First-principles data

Within r2SCAN+D4, ScOBr (Pmmn, no. 59) (remark: without LO-TO splitting) is found to have a highest phonon wavenumber at q = 0 (without LO–TO splitting) of 581 cm-1.